DFT results

Y3CuSiS7 [P63], Zr on Y's site by r2SCAN with HSE06 band edges (remark: further charges may be stable) => PL band width W(300 K) for hole capture by the 0 state 0.32 eV
AuGa<sub>2</sub> [Fm-3m], (110) surface plane, outermost layer AuGa<sub>2</sub>, subsurface AuGa<sub>2</sub> by r2SCAN => specific surface energy 0.85 J/m²
Zn2SnO4 [P4122], F on O's site, site 8d at 0.01 0.26 0.76 by r2SCAN with HSE06 band edges => (0/1+) charge transition level above the VBM 3.23 eV, (0/1+) charge transition level below the CBM 0.03 eV
zinc(II) sulfide (ZnS) [P3m1], neutral Vac<sub>Zn</sub> defect, Wyckoff position 1c at (2/3, 1/3, 0.3), Zn-rich limit by r2SCAN => unrelaxed defect formation energy 4.79 eV